r²SCAN+U, with HSE06's ε∞ predicts that iron(III) tantalate (FeTaO4) (P2_1/c, #14) has a highest vibration at Γ, with the longitudinal shift of 872 cm⁻¹ and a largest principal refractive index of 2.39.

r²SCAN, with HSE06's ε∞ predicts that gadolinia (Gd2O3) (C2/m, #12) has a highest vibration at Γ, with the longitudinal shift of 624 cm⁻¹.

r²SCAN+U, with HSE06's ε∞ gives ferric vanadate (FeVO4) (C2/m, #12) a highest vibration at Γ, with the longitudinal shift of 1044 cm⁻¹.

r²SCAN+U, with PBEsol+U's ε∞ gives FeGe2O16TaTi4 (C2/m, #12) a highest vibration at Γ, with the longitudinal shift of 846 cm⁻¹ and a static birefringence of 3.22.

r²SCAN+U, with HSE06's ε∞ predicts that Bi25FeO39 (P1, #1) has a highest vibration at Γ, with the longitudinal shift of 653 cm⁻¹.

r²SCAN+U, with HSE06's ε∞ gives tapiolite iron(II) tantalate a highest vibration at Γ, with the longitudinal shift of 890 cm⁻¹ and a static birefringence of 0.31.

r²SCAN+U, with HSE06's ε∞ gives Cu3GeNa6O12Ti2 (P-1, #2) a highest vibration at Γ, with the longitudinal shift of 678 cm⁻¹ and a static birefringence of 2.88.

r²SCAN, with HSE06's ε∞ gives Ba3IrO9Sc2 (P-3m1, #164) a highest vibration at Γ, with the longitudinal shift of 782 cm⁻¹ and a largest principal refractive index of 2.25.

r²SCAN+U+rVV10, with HSE06's ε∞ predicts that Cu2(BF4)F3 (P-1) has a highest vibration at Γ, with the longitudinal shift of 1234 cm⁻¹ and a total width of the hyperbolic ranges of 475 cm⁻¹.

r²SCAN+U, with PBEsol+U's ε∞ predicts that Fe2MoO6 (Pbcn) has a highest vibration at Γ, with the longitudinal shift of 812 cm⁻¹.

r²SCAN+U, with HSE06's ε∞ predicts that Cu2Gd2O10Sm2Ti (P2_1/c, #14) has a highest vibration at Γ, with the longitudinal shift of 758 cm⁻¹ and a largest principal refractive index of 2.22.

r²SCAN+U, with HSE06's ε∞ gives strontium manganite (SrMnO3) (Pm-3m, #221) a highest vibration at Γ, with the longitudinal shift of 795 cm⁻¹ and a largest principal refractive index of 2.70.

r²SCAN, with HSE06's ε∞ gives gadolinium tungstate (Gd2W3O12) (Ia-3d, #230) a highest vibration at Γ, with the longitudinal shift of 992 cm⁻¹ and a width of negative permittivity between 770 and 1250 cm⁻¹ of 122 cm⁻¹.

r²SCAN+U, with HSE06's ε∞ gives GdFeO3 (Pnma) a highest vibration at Γ, with the longitudinal shift of 651 cm⁻¹.

r²SCAN, with HSE06's ε∞ gives gadolinium hafnate (Gd2Hf2O7) (Fd-3m, #227) a highest vibration at Γ, with the longitudinal shift of 790 cm⁻¹.

r²SCAN+U, with HSE06's ε∞ gives MnO12V5 (Pm, #6) a highest vibration at Γ, with the longitudinal shift of 887 cm⁻¹ and a largest principal refractive index of 2.90.

r²SCAN+U, with HSE06's ε∞ predicts that FeO6TaTi (P4_2nm, #102) has a highest vibration at Γ, with the longitudinal shift of 841 cm⁻¹ and a largest principal refractive index of 2.45.